Computed values

Task: estimate the r2SCAN result for the H_i–S_Mo defect pair in Mo (Im-3m) (cell with 108 lattice sites, defect–defect distance 3.76 Å, 1 bridging host atom, H 4-fold coordinated to Mo).
Answer: relaxation volume difference ΔΩ_rel (pair minus sum of isolated defects) 0.1 Å3, max. displacement of a matrix atom 0.11 angstrom, partial charge on hydrogen from Bader analysis -0.52 e, shortest hydrogen-molybdenum distance 1.83 angstrom, partial charge on sulfur from Bader analysis -1.03 e and shortest sulfur-molybdenum distance 2.53 angstrom

Q: What does r2SCAN give for the substitutional Ni-S pair (both on Cu sites) in Cu (Fm-3m) (3.66 Å pair in a 108-site cell, parent sites 3.57 Å apart, 4 host atoms common to both first shells)?
A: The relaxation volume difference ΔΩ_rel (pair minus sum of isolated defects) is -0.2 Å3, the max. displacement of a matrix atom is 0.04 angstrom, the partial charge on nickel from Bader analysis is -0.08 e, the shortest nickel-copper distance is 2.50 angstrom, the distance of the nickel atom from its nominal lattice position is 0.04 angstrom and the partial charge on sulfur from Bader analysis is -0.75 e.